When the (0001) face of chromium germanium carbide MAX phase (top layer a half layer of Ge, then Cr) is calculated with DFT (r2SCAN), the work function Φ is 5.32 eV.
We ran hybrid DFT (HSE06) on fluorine incorporated on the selenium sublattice in As3 Sb1 Se6 (P2₁/m) (site multiplicity 2, Wyckoff letter e, coordinates 0.98 0.25 0.63) and found that its (+1/-1) charge transition level above the VBM is 0.78 eV and its (+1/-1) charge transition level below the CBM is 0.16 eV.
When magnesium incorporated on the hafnium sublattice next to magnesium incorporated on the hafnium sublattice in monoclinic hafnia is calculated with PBE0 (remark: the host may rearrange around Mg_Hf–Mg_Hf(-1)), the (-1/-2) charge transition level above the VBM is 1.92 eV.
We ran DFT (r2SCAN) on the (010) face of manganese silicon nitride (Pna2₁) (top layer N, then MnSi) and found that its calculated surface bandgap E_g is 1.80 eV.
We ran DD-RSH-CAM on magnesium incorporated on the gallium sublattice in CuPt-ordered Ga₀.₅Al₀.₅As and found that its (0/-1) charge transition level above the VBM is 0.04 eV and its (0/-1) charge transition level below the CBM is 1.88 eV.
When a germanium vacancy next to phosphorus incorporated on the germanium sublattice in hexagonal germania is calculated with hybrid DFT (HSE06) (remark: P_Ge–v_Ge(-3) may not be converged; P_Ge–v_Ge can rearrange into a lower defect; shallow levels aren't counted), the lowest stable charge state is -3 e.
When the (0001) surface of MnIn4SnS8 (R3m) (ending in 3 S over S) is calculated with DFT (r2SCAN), the work function Φ is 5.80 eV.
We ran r²SCAN+rVV10 on the (31-2) surface of AsSe2 (C2/m) (ending in Se over Se and Se, from the bulk band edges) and found that its valence band maximum below the vacuum level is 4.95 eV.
We ran DFT (r2SCAN) on the (0001) face of Ba2 C6 Ca1 N6 O6 (R3̄) (top layer Ba, then C₃O₃N₃) and found that its surface energy γ is 0.35 J m⁻².
When a sulfur vacancy in Al1 Cu1 S1 Se1 (I2₁2₁2₁) is calculated with r²SCAN with HSE06 band edges, the full width at half maximum of the emission band at room temperature for hole capture at charge -1 is 0.27 eV.
We ran DFT (r2SCAN) on diffusion of interstitial beryllium in 4H-silicon carbide (2+ charge state) (remark: this method missed its lab check) and found that its diffusion barrier in the (0 0 1) plane is 1.93 eV.
When chlorine incorporated on the oxygen sublattice in monocalcium aluminate (P2₁/m) (Wyck. 2e, frac. coords 0.04 0.25 0.7, defect's lowest-energy growth limit) is calculated with r²SCAN with HSE06 band edges (remark: further charges may be stable), the defect formation energy at mid-gap is 2.47 eV.
When the (101̄0) face of ordered Hf₀.₇₅Zr₀.₂₅N (P6₃/mmc) (top layer Zr (out of Hf₂ZrN₂), then 2 N (out of Hf₂N₄), 2 Hf (out of Hf₂ZrN₂), ZrN₂ (out of Hf₂ZrN₂), Hf₂N₂ (out of Hf₂N₄), Hf₂N₂ (out of Hf₂ZrN₂) and Hf₂ZrN₂) is calculated with DFT (r2SCAN), the work function Φ is 2.78 eV.
We ran r²SCAN with HSE06 band edges on Ag on Na's site in Na2PtH6 (Fm-3m) and found that its number of singly occupied orbitals in the +4 charge state is 0.00, its number of singly occupied orbitals in the +2 charge state is 0.00, its number of singly occupied orbitals in the +1 charge state is 1 and its number of singly occupied orbitals in the 0 charge state is 0.00.
When C on S's site in B2CS (I-42d) is calculated with hybrid DFT (HSE06) (remark: further charges may be stable), the (0/-1) charge transition level above the VBM is 0.46 eV, the (0/-1) charge transition level below the CBM is 1.76 eV, the (-1/-2) charge transition level above the VBM is 0.59 eV and the (-1/-2) charge transition level below the CBM is 1.63 eV.
We ran r²SCAN with HSE06 band edges on Mn on Y's site in Gd2S3-type Y2O3 (Pnma) (site 4c at 0.26 0.25 0.95) (remark: further charges may be stable) and found that its zero-phonon line for hole capture in charge state -1 is 2.28 eV, its relaxation energy E_rel (hole capture, initial charge -1) is 1.10 eV, its mean phonon energy ħω for hole capture at q = -1 is 49 meV, its lower bound on the HR factor for hole capture at charge -1 is 22.5, its classical energy barrier for hole capture by multiphonon emission at charge -1 is 0.32 eV and its photoluminescence peak energy for radiative recombination of a valence-band hole with the defect in charge state -1 is 1.18 eV.